Computed values

Formula, Space group, Case, Functional, Remark, Result
c-diindium trioxide, -, "Ag_In defect, 24d site, coordinated by 6 O at 2.19 Å on average, elemental reservoirs", r²SCAN with HSE06 band edges, not checked against measurements, formation energy (EF = Eg/2) 5.06 eV; equilibrium charge state for a mid-gap Fermi level 0.00 e
YAG (yttrium aluminium garnet), -, C_i defect, HSE06, a lower state may be missing; this method missed its lab check, highest stable defect charge state 4 e; lower end of the stable charge-state range -2 e
tetragonal (P42/nmc) HfO2 with La on 6.25% of the cation sites and compensating vacancies on 1.56% of the O sites, -, "clamped to the polar phase's (001) plane at -1% biaxial strain, in its own lowest orientation, one quasi-random Hf30La2O63 cell", HSE06 on r²SCAN+rVV10 geometries, "not checked against measurements; the tetragonal cell is distorted, and is tetragonal only on average", computed energy gap (counting any defect levels) 5.8 eV
interstitial O at the asymmetric 86° grain boundary (8 -9 1 5)/(4 -3 -1 -15) in hcp Ru, -, "site ranked 89 of 143 from the most stable by a learned potential, 0.97 solute atoms per nm²", r²SCAN + Landauer transport, this method missed its lab check on pure metals' clean boundaries; may depend on the cell's size, solute-induced increase in specific grain boundary resistance 0.060 fΩ m²; RA 0.874 fΩ m²; mean electron reflection probability for incidence from the (8 -9 1 5) grain 56.1 %; mean electron reflection probability for incidence from the (4 -3 -1 -15) grain 61.7 %; conductance per area from the Landauer formula 0.6740 ×10¹⁵ S/m²
"slab model of the orthorhombic Pca21 HfO2 (001) surface (free-standing, 6 cation layers)", -, "polar c axis, 1×2 supercell, 1 F⁻ adsorbed on the positive surface and as many O replaced by F on the negative surface per 52 Å² cell", one-shot HSE06 on r²SCAN+rVV10 orbitals and geometries, this method missed its lab check; the k-mesh can miss a band edge, "IP (bulk VBM, P⁺ surface) 9.05 eV; ionisation energy from the bulk band edge (polarisation's negative face) 9.30 eV"
ordered Hf0.5Zr0.5O2, Pc, "H_i–Si_Hf pair, polar orthorhombic phase, Hf and Zr in alternate (001) planes, charge +1, atom: O with 1 H at 0.98 Å, 1 Si at 1.81 Å, 1 Zr at 2.58 Å and 1 Hf at 2.64 Å, 1.0 Å from the defect", r²SCAN ΔSCF, such values missed their lab check, "O 1s core-level shift relative to the same site in the perfect crystal 2.10 eV; O 1s binding energy minus its site-averaged value in the defect-free lattice 1.88 eV; O 1s BE shift due to initial-state effects, relative to the same lattice site in the pristine bulk 1.35 eV; final-state contribution to the O 1s core-level shift relative to the same site in the perfect crystal 0.75 eV"
Σ5 (430)/(100)[001] asymmetric tilt grain boundary in CsCl-type IrAl, -, -, RPBE, not checked against measurements, grain boundary energy 1.296 J/m^2
ligand-exchange pathway from SnCl4 + Al(C2H5)3 to Sn(C2H5)Cl3 + Al(C2H5)2Cl in the gas phase, -, -, ωB97M-V//ωB97X-D3(BJ), not checked against measurements, ΔHr(T = 298 K) -118.2 kJ/mol; reaction Gibbs energy ΔrG at 100 °C and 1 bar -125.3 kJ/mol; reaction Gibbs energy ΔrG at 200 °C and 1 bar -127.2 kJ/mol; reaction Gibbs energy ΔrG at 300 °C and 1 bar -129.0 kJ/mol; reaction Gibbs energy ΔrG at 400 °C and 1 bar -130.9 kJ/mol
elementary step CHC(O)O* + * → CO2* + CH* on Cu(111), -, -, rev-vdW-DF2, -, "carbon–carbon distance in the transition structure (bond being broken) 2.14 Å; ν_imag of the transition state (magnitude, slab frozen) 345 cm⁻¹; transition-state net Bader charge of the adsorbate -0.85 e; ZPVE correction to the forward barrier height -0.06 eV"
Ni-for-Si substitution at the Σ5 (310)[001] STGB of fluorite NiSi2, -, 1 antisite/0.92 nm², r2SCAN, not checked against measurements; the fracture surfaces are metastable; the cut leaves faces that lie above the crystal's plain ones, "Rice-Wang change in work of separation per antisite atom, with the antisite atom at its most stable site on either fracture surface (negative = embrittling) 0.01 eV; change in the ideal work of separation per unit area, antisite at its energetically preferred site on either fracture surface 0.00 J/m^2; free-surface segregation energy of an antisite atom from a substitutional site in bulk NiSi2 to its most stable site on either fracture surface (negative if bound) 0.27 eV"
Mo, Im-3m, "interstitial Cl, under 1 bar of Cl2, if no compound forms", r2SCAN, not checked against measurements, log10 of the chlorine solubility (atoms per host atom) at 100 °C -88.3; log10 of the chlorine solubility (atoms per host atom) at 400 °C -50.8; log10 of the chlorine solubility (atoms per host atom) at 800 °C -33.4
gaseous NiCpF⁺, -, "doublet, cation of: (cyclopentadienyl)fluoronickel", ωB97X-D3(BJ), -, minimum center–ligand bond length r(Ni–C) 2.082 Å; longest Ni–C distance from the central atom to a ligand 2.157 Å; internuclear separation R(Ni–F) 1.707 Å; θ(Cp-Ni-F) 148 deg
the reaction CH3NH* → CH3* + NH* on Si-terminated C54-TiSi2(111), -, -, rev-vdW-DF2, -, "d(C–N) at the transition state for the bond being cleaved 2.08 Å; ν_imag of the transition state (magnitude, slab frozen) 606 cm⁻¹; transition-state net Bader charge of the adsorbate -1.05 e; ZPVE correction to the forward barrier height -0.14 eV"
gaseous WCl5(SMe), -, name: pentachloro(methanethiolato)tungsten, ωB97M-V//ωB97X-D3(BJ), -, sulfur 3p content of the orbital vacated by vertical electron removal 61 %; chlorine 3p content of the orbital vacated by vertical electron removal 24 %; tungsten 5d content of the orbital vacated by vertical electron removal 9 %; hole-orbital RMS radius (vertical ionisation) 2.0 Å
atomic F adsorbed on Mo/N-terminated β-Mo2N(001), -, -, rev-vdW-DF2, this method missed its lab check on binding energies, free energy of adsorption with harmonic vibrational contributions at 200 °C and 10 Pa -4.32 eV; free energy of adsorption with harmonic vibrational contributions at 300 °C and 10 Pa -4.11 eV; free energy of adsorption with harmonic vibrational contributions at 400 °C and 10 Pa -3.91 eV
an O vacancy in amorphous InGaZnO4 of low density (4.75 g/cm³), -, 168-atom sample no. 7, r²SCAN + transition-state theory, a learned potential made the glass; not checked against measurements, "Arrhenius activation energy of the defect diffusivity (q = +2, 100–400 °C) 1.44 eV; log10 of the diffusion pre-exponential factor D0 in cm²/s, charge state +2, 100 to 400 °C -2.8"